Computed values

reaction Sc(Cp)* + H* → Sc* + CpH* on Al/Sc-terminated Al3Sc(111) / rev-vdW-DF2 (remark: the saddle is only one stage's, and another may be higher; DFT didn't follow the whole path) / dTS(Sc-C), breaking bond: 4.57 Å / C-H separation at the saddle point for the nascent bond: 1.10 Å / rigid-slab imaginary frequency at the first-order saddle point, given as a positive number: 51 cm^-1 / q_Bader(ads) at the TS: -0.42 e / ZPE correction to Ea,fwd: 0.09 eV